formula, symmetry, system, method, remark, result
V₅W₃Pd₄, No. 107, "I4mm ordering, 33% unlike pairs", DFT-HSE06, -, electronic density of states near the Fermi level (within about 0.4 eV) 0.525 states/eV per atom
CrIr₂Ni, No. 119, -, DFT-r2SCAN, -, electronic density of states near the Fermi level (within about 0.4 eV) 1.150 states/eV per atom; largest local magnetic moment (spin contribution) 2.664 Bohr magnetons
MgRh₄Al₃, No. 139, -, DFT-r2SCAN, -, electronic density of states near the Fermi level (within about 0.4 eV) 0.183 states/eV per atom; ΔE relative to the P4/mmm configuration 3.295 meV/atom
Sc₄BiSe₃, No. 13, -, DFT-PBEsol, -, electronic density of states near the Fermi level (within about 0.4 eV) 0.541 states/eV per atom; ΔE relative to the I4/mmm configuration -29.61 meV/atom
MnFe3N4, Pmm2, -, DFT-PBEsol, "doubtful: the average over energy may be far from the value at the Fermi level itself, and can even change the other way", electronic density of states near the Fermi level (within about 0.4 eV) 0.749 states/eV per atom
HfTi2Zn2Al2, C2/m, -, DFT-r2SCAN, -, electronic density of states near the Fermi level (within about 0.4 eV) 0.694 states/eV per atom; ΔE relative to the Cmmm configuration 1.081 meV/atom
Y₆Rh₂Al₅InGe₄, No. 38, -, DFT (LDA), -, electronic density of states near the Fermi level (within about 0.4 eV) 0.322 states/eV per atom
CdCr2Te4, Fd-3m, -, BLYP, -, electronic density of states near the Fermi level (within about 0.4 eV) 0.162 states/eV per atom; spin polarisation in the vicinity of the Fermi level 58.06 %; largest local magnetic moment (spin contribution) 3.237 Bohr magnetons
V₃Co₄Ge₂Si₂, No. 71, -, r2SCAN+rVV10, -, electronic density of states near the Fermi level (within about 0.4 eV) 0.833 states/eV per atom
Ni₄Cu₅Al₃, No. 156, -, HSE03, -, electronic density of states near the Fermi level (within about 0.4 eV) 0.333 states/eV per atom
Al₃B₃N₅Sb, No. 8, -, DFT-r2SCAN, "doubtful: the k-mesh, or the interpolation on it, may be too coarse", electronic density of states near the Fermi level (within about 0.4 eV) 0.138 states/eV per atom
BaCaPb₄, No. 62, under biaxial strain of +4.5% in the (010) plane, HISS+SOC, -, electronic density of states near the Fermi level (within about 0.4 eV) 0.430 states/eV per atom